{"formula": "PbAs2O6", "sg": "No. 162", "case": "Pb-site Tl (Tl_Pb)", "xc": "hybrid DFT (HSE06)", "charge-state transition level (+/0) referenced to the VBM [eV]": 0.92, "charge-state transition level (+/0) under the CBM [eV]": 2.94, "charge-state transition level (0/-) referenced to the VBM [eV]": 1.44, "charge-state transition level (0/-) under the CBM [eV]": 2.42}